DFT results

| compound | space group | system | theory | remark | result |
|---|---|---|---|---|---|
| amorphous In-Ga-Zn-O (In:Ga:Zn = 5:1:6) | - | O atom (bonded to 1 In and 3 Zn; 2.68 Å from the defect) at an O vacancy holding two H (charge +2; as one H on metal and a hydroxyl; the missing O was bonded to 1 In and 3 Zn; nearest metals Zn at 1.8 Å, In at 2.0 Å, Zn at 2.4 Å, Zn at 2.4 Å and In at 3.6 Å) | DFT (r2SCAN) | such values missed their lab check; a learned potential made the glass; includes a lasting rearrangement of the glass | NQCC C_Q for ¹⁷O 2.27 MHz; η (EFG) 0.23 |
| an isolated pair of neutral Cr and Tl atoms | - | lowest electronic state found, classical scattering by the repulsive part of the potential, by centre-of-mass energy | scalar-relativistic MP2 | not checked against measurements; less sure, as one determinant describes the pair poorly | momentum transfer cross-section σ_mt at a collision energy of 100 eV 4.82 Å² |
| acid dissociation C9H8NO⁺ ⇌ C9H7NO + H⁺ in water | - | ligand, in any protonation state: 8-hydroxyquinolinate | PBE0-D3(BJ)/SMD//B3LYP-D4 with 12 explicit outer waters | the method's mean absolute error on like measurements is 1.6 log units | acid dissociation exponent at 25 °C 4.9 |
| (OH + H)/Si(100)-(2×1) (one pair per dimer, all OH on one side of the row) | - | C atom (bonded to 3 H and C; one of 3 alike) of intact adsorbed AlEt3, adsorbed at an areal density of 0.85/nm² | PBEsol ΔSCF on r2SCAN+rVV10 geometries | not checked against measurements | C 1s core-level shift (CLS) referenced to the C atom with 3 H and one C as neighbors in an isolated triethylaluminum (TEA) molecule -1.78 eV |
| α-Al2O3 | R-3c | S-on-O substitution (S_O), charge 0, atom: Al with 5 O at 1.80 to 2.07 Å and 1 S at 2.10 Å, 2.1 Å from the defect | r2SCAN ΔSCF | such values missed their lab check, which had only other elements | Al 2p binding energy shift with respect to the pristine bulk -0.51 eV; initial-state contribution to the Al 2p core-level shift relative to the perfect crystal -0.29 eV; final-state contribution to the Al 2p core-level shift relative to the perfect crystal -0.22 eV |
| amorphous SiO2 with 4.1 OH/nm² | - | reaction C2H2N3* + H2O → triazole + OH* at a full inhibitor layer of 1,2,4-triazole (bound by triazole + OH* → C2H2N3* + H2O; 3.4 per nm²), lateral cell area: 1.45 nm² | r2SCAN+rVV10 | one patch of a glass that a learned potential made; the slab has a lower form | d_TS(H–N) of the bond formed in the reaction 1.20 Å; d_TS(O–Si) of the bond formed in the reaction 1.78 Å; d_TS(O–H) of the bond cleaved in the reaction 1.27 Å; d_TS(N–Si) of the bond cleaved in the reaction 1.87 Å; lower bound on the saddle-point imaginary frequency 805 cm^-1; zero-point vibrational energy (ZPVE) correction to the transition-state energy vs separated reactants 0.02 eV |
| (2×2)-O_fcc/Ir(111) at θ_O = 0.25 | - | surface Ir atom (bonded to 9 Ir, and to I of the adsorbate; 1.2 Å below the adsorbate-free surface's top heavy atom; one of 2 alike) beside reacted SiH2I2 (split into HISi (on Ir and O), OH (with O from the slab, with no bond to the surface) and I (on Ir)), adsorbed at an areal density of 0.98/nm² | r2SCAN ΔSCF on r2SCAN+rVV10 geometries | its lab check passed, but had no case like this; other products may be lower | Ir 4f7/2 XPS peak position on a Fermi-referenced binding-energy scale calibrated with one measured line 60.31 eV; Ir 4f7/2 chemical shift referenced to the substrate's own Ir 4f7/2 line -0.50 eV; Ir 4f7/2 XPS shift due to initial-state effects, measured from the substrate's own peak -0.51 eV; Ir 4f7/2 final-state shift vs. the substrate line 0.01 eV |
| gas-phase dissociative electron attachment e⁻ + MoCpCl(CO)3 → MoCp(CO)3⁻ + Cl | - | - | ωB97M-V//ωB97X-D3(BJ) | not checked against measurements | thermodynamic threshold energy at 0 K 0.86 eV |
| gaseous GaMe2(OH2) | - | name: aquadimethylgallium | ωB97M-V//ωB97X-D3(BJ) | - | cation energy change on optimisation from the neutral molecule's geometry -1.37 eV; E⁻(R_anion) − E⁻(R_neutral) for an anion made of weakly interacting fragments -0.81 eV |
| single Ir atom on suspended h-BN monolayer with a tetravacancy centred on one N whose 6 edge atoms are substituted by O | - | - | rev-vdW-DF2 on r2SCAN+rVV10 geometries | the same calculation in r2SCAN+rVV10 missed its lab check | binding energy at the most stable site, relative to the free atom (positive = bound) 0.58 eV; saddle-point energy for passing through, measured from the free-atom limit 0.03 eV; energy relative to an adatom on the pristine sheet at its deepest site 0.42 eV; saddle-point energy for permeation through the sheet, relative to an adatom on the pristine sheet 1.02 eV |
| SiTi | Pnma | migration of the O interstitial, highest saddle point along the three-dimensional migration path, O adjacent to 1 Si and 2 Ti | DFT (r2SCAN) | - | energy ħω of the lower of the two O modes transverse to the diffusion path (frozen lattice) 60 meV; upper local-mode energy ħω_⊥ of oxygen transverse to the path (frozen host) 94 meV |
| bare W(110) | - | reaction AlEt3 → AlEt2* + Et* (AlEt3 = triethylaluminium) at a full inhibitor layer of (dimethylamino)trimethylsilane (bound by SiMe3(NMe2) → SiC5H14N* + ½ H2; 2.0 per nm²), 1.48 nm² cell | rev-vdW-DF2//r2SCAN+rVV10 | not checked against measurements; the top may be a constrained point on the way into the layer | energy of the transition state with respect to the separated reactants 0.13 eV; ΔE_TS, inhibited minus uninhibited surface, each at its best site 2.39 eV |
| F on O's site in amorphous Ga-Zn oxide (Ga:Zn = 2:1) | - | at an O site originally bonded to Ga at 1.87 Å, Ga at 1.90 Å, Ga at 1.94 Å | HSE06 (relaxed in HSE06) | a learned potential made the glass; not checked against measurements; one site in one model | transition level (+1/−1) below E_c 0.16 eV |
| amorphous In-Ga-Zn-O (In:Ga:Zn = 2:1:1) | - | O atom (of a hydroxyl; neighbours Ga at 2.12 Å (which has 6 O), In at 2.18 Å (6 O), In at 2.33 Å (6 O); H at 0.978 Å; 0.98 Å from the defect) at interstitial H (charge +1; as a hydroxyl; nearest metals In at 2.6 Å, In at 2.8 Å, Ga at 2.8 Å, In at 2.9 Å and Ga at 3.1 Å) | HSE06 ΔSCF on r2SCAN geometries | a learned potential made the glass; without the cell's charged background, about 0.2 eV higher per unit of positive charge | ΔE_B(O 1s) with respect to the pristine-film O average 2.10 eV |
| diamond-cubic Ge | Fd-3m | In on Ge's site, charge -1, no free-carrier scattering, 1e20 defects/cm³, 300 K, relaxation-time approximation | PBEsol (partly with r2SCAN force constants) + T-matrix and Boltzmann transport | the same calculation in r2SCAN missed its lab check on dopants that give free carriers; the host's gap nearly or wholly closes in this functional | 50% accumulation frequency of the lattice thermal conductivity 1.0 THz; phonon MFP Λ at κ_cum/κ_L = 50% 790 nm |
| gaseous FCO | - | name: fluoroformyl radical | r2SCAN-D4//ωB97X-D3(BJ) | not checked against measurements | first vertical ionization energy 11.40 eV; vertical EA 1.05 eV; adiabatic EA (large bond elongation in the anion) 2.10 eV; anion vertical detachment energy (anion greatly stretched) 3.51 eV |